According to r²SCAN, 4H-ZnSe (P63mc starting geometry (form 2)) has an energy per atom referenced to form 1 in space group P63mc of 1.02 meV/atom.